Computed values

Crystal	Symmetry	Theory	Remark	Energy relative to the P212121 phase [meV per atom]
Ag2Se	Cmcm	DFT-HSE06	doubtful: it includes the strain energy of another functional's geometry	53.11